* WP4O12 (C2/c): r²SCAN+U m_e* at 7° from c 47 m0
* MgSO3 (R-3): r²SCAN electron mass m* in the basal (ab) plane 30 m0, electron effective mass along c 2.9 m0
* Rb3Na3CrBr8 (C2/m): r²SCAN+U+rVV10 m_e* along b 2.5 m0, electron effective mass along c 10 m0
* triclinic LaAl2B28 (P1, #1): r²SCAN effective mass of electrons (20° from the normal to the a–c plane) 0.40 m0, electron effective mass along a direction 11° from [100] 0.73 m0, effective electron mass at 3° to the ab-plane normal 3.8 m0
* triclinic MgNiP2O7 (P-1, #2): r²SCAN+U electron effective mass at 4° from [1−11] 43 m0
* ZnAuF6 (R-3): r²SCAN electron mass m* in the basal (ab) plane 5.7 m0, electron effective mass along c 2.6 m0
* trigonal Rb3HgMn2Br9 (P-3m1, #164): r²SCAN+U+rVV10 electron mass m* in the basal (ab) plane 0.24 m0, electron effective mass along c 0.30 m0
* monoclinic Ba2Cd2Sb3 (C2/m, #12): r²SCAN+rVV10 m_e* along b 0.16 m0, m_e* at 15° from c 0.19 m0, electron effective mass at 15° from the normal to the bc plane 3.2 m0
* rhombohedral RbNa2ScBr6 (R3, #146): r²SCAN+rVV10 electron mass m* in the basal (ab) plane 32 m0, electron effective mass along c 12 m0
* triclinic C13H9CuN3O3S2 (P-1, #2): r²SCAN+rVV10 electron effective mass at 9° from the normal to the bc plane 36 m0
* triclinic PaSe2BrCl (P-1, #2): r²SCAN+rVV10 electron effective mass at 12° from [110] 1.7 m0, electron effective mass at 9° from [1−10] 2.2 m0
* monoclinic C13H9Cu2IN4 (P2_1/m, #11): r²SCAN+rVV10 electron effective mass at 20° from the normal to the bc plane 1.4 m0, m_e* along b 2.1 m0, electron effective mass at 16° from [101] 2.8 m0
* monoclinic Cs2Hg2UTe4 (P2/m, #10): r²SCAN+rVV10 m_e* along b 2.7 m0, electron effective mass at 3° from [101] 5.2 m0, electron effective mass at 8° from [10−1] 40 m0
* orthorhombic FrRb4Br5 (Immm, #71): r²SCAN+rVV10 effective mass of electrons along the crystallographic a axis 0.37 m0, m_e* along b 0.37 m0, electron effective mass along c 0.39 m0
* Rb2CeCuF8 (P-1): r²SCAN effective mass of electrons along the crystallographic a axis 6.5 m0
* tetragonal K4ReO5 (I4, #79): r²SCAN electron mass m* in the basal (ab) plane 5.1 m0, electron effective mass along c 24 m0
* C18H17BrN2O2 (P21): r²SCAN+rVV10 effective mass of electrons along the crystallographic a axis 3.6 m0, m_e* along b 17 m0, conduction-band effective mass normal to the (001) plane 37 m0
* monoclinic Na(CH4ON2)Cl·H2O (C2, #5): r²SCAN+rVV10 electron effective mass at 9° from the normal to the bc plane 0.56 m0, m_e* along b 0.57 m0, m_e* at 9° from c 0.62 m0
* monoclinic Cs3BP2 (C2/c, #15): r²SCAN+rVV10 electron effective mass along a direction 18° from [100] 0.46 m0, effective electron mass at 18° to the ab-plane normal 0.69 m0, m_e* along b 1.4 m0
* monoclinic V(BF4)2 (C2/c, #15): r²SCAN+U electron effective mass along a direction 3° from [100] 4.8 m0, m_e* along b 8.2 m0, effective electron mass at 3° to the ab-plane normal 41 m0
* Cs3KAu6S5 (P31m): r²SCAN+rVV10 electron mass m* in the basal (ab) plane 0.82 m0, electron effective mass along c 0.78 m0
* monoclinic CaV2O6 (calcium metavanadate) (C2/m, #12): r²SCAN m_e* along b 4.2 m0, effective electron mass at 29° to the ab-plane normal 14 m0, electron effective mass along a direction 29° from [100] 38 m0
* monoclinic SmYNBr3 (C2/m, #12): r²SCAN+rVV10 m_e* along b 0.85 m0, electron effective mass along a direction 12° from [100] 1.4 m0, effective electron mass at 12° to the ab-plane normal 4.1 m0
* tetragonal LiIn4Cl5 (I4/m, #87): r²SCAN+rVV10 electron mass m* in the basal (ab) plane 0.25 m0, electron effective mass along c 0.41 m0